LDA predicts that CdInGaGeN4 (space group I-4) (-2% uniaxial strain along [100]) has a computed energy band gap of 0.72 eV.
HSE06 predicts that Pt2Nb2S6TeSe (space group Cm) has a density of states within about 0.4 eV of the Fermi energy of 0.257 states/eV per atom.
optB88-vdW gives hafnium disulphide (space group P-3m1) (in the unit cell of PtS2) an elastic stiffness c44 of 56.15 GPa and a VRH Poisson's ratio of 0.274.
PBEsol predicts that IrTi3 (space group Fm-3m) (remark: not the ground state) has an E_f of -0.54 eV atom⁻¹.
PBEsol gives GeSiO4 (space group I41md) a computed energy band gap of 3.02 eV.
PBEsol gives Cu4NiIr5 (space group P3m1) a cell volume per atom of 12.9 Å³ per atom.
PBEsol predicts that AuFe2MoN (space group P4/mmm) has a cell volume per atom of 12.2 Å³ per atom.
HSE06 gives NiTa2ZrSi4 (space group Pmm2) (P = 3 GPa) a computed energy band gap of 0.00 eV.
PBEsol predicts that Ga5NiCoLa (space group C2/c) has a density of states within about 0.4 eV of the Fermi energy of 0.417 states/eV per atom, a largest normal-mode wavenumber at the simulation cell's Brillouin-zone center of 333.8 1/cm and an energy per atom referenced to the Imm2 atomic arrangement of -0.909 meV/atom.
PBEsol predicts that FePd3 (space group I4/mmm) has a cell parameter a of 3.831 Å, a c lattice constant of 7.614 Å, a crystal density of 11.15 g/cc and a ⟨dNN⟩ of 2.701 Å.
HSEsol+SOC gives LaCu3O4 (space group Pm-3n) (at 12 GPa) a density of states within about 0.4 eV of the Fermi energy of 0.289 states/eV per atom.
r2SCAN predicts that Tl3Zn3Ag2 (space group R32) has a cell volume per atom of 20.8 Å³ per atom.
PBEsol gives Al3CuPtRh (space group Pmm2) a density of states within about 0.2 eV of the Fermi energy of 0.524 states/eV per atom.
HSE06+D3(BJ) gives C26H12Cl4GaTe14 (space group P21/m) (remark: doubtful: it includes the strain energy of another functional's geometry) an E_f of 0.29 eV atom⁻¹.
rVV10 predicts that Pt2TiS3Se3 (space group P3m1) has a cell volume per atom of 20.9 Å³ per atom.
LDA predicts that Al4PtCoRh2 (space group R-3m) (-2% biaxial strain parallel to (0001)) has a magnetic moment per atom of 0.07 μ_B/atom.
PET-MAD-S 1.6+D3(BJ) (machine-learned potential) gives Mo3S4Se2 (space group Cm) (remark: without LO-TO splitting) a highest optical phonon frequency at Γ of 424 1/cm.
r2SCAN gives MnRb2CsO4 (space group I-4) (in the unit cell of CsRb2ReO4) a maximum local spin moment of 1.699 μ_B.
LDA+U predicts that mercury(I) sulfate (space group P2/c) has a me* of 0.36 m_e.
PBEsol predicts that Nb2VPt (space group P42/mmc) (no spin) has a density of states within about 0.4 eV of the Fermi energy of 1.172 states/eV per atom and an energy relative to the ferromagnetically initialized configuration of 1.12 meV per V atom.
HSE06 predicts that Ca2AgCuAs2 (space group P-6m2) has a computed energy band gap of 0.62 eV.
r2SCAN gives Ir2Si (space group I4/mmm) (in the unit cell of Pt2Si) a bulk modulus B of 221 GPa.
MS0 gives Ni2WTiSi2 (space group P21/m) a density of states within about 0.4 eV of the Fermi energy of 0.594 states/eV per atom.
LDA predicts that silver aluminium selenide (space group Ibam) has a harmonic mean of the directional hole effective masses of 1.079 m_e.